{"formula": "monoclinic HfO2", "case": "Si_Hf–V_O center, on the O site with 3 Hf neighbours at a mean 2.08 Å, net spin 0 μB at charge -2 and 1 μB at charge -3, in a metastable form at charge -2", "xc": "DFT-HSE06", "remark": "it has rearranged away from the named sites; one charge is never the lowest (negative U); such energies were too low in their lab check", "vertical excitation energy from the defect level to the CBM, initial charge state -3 [eV]": 1.97}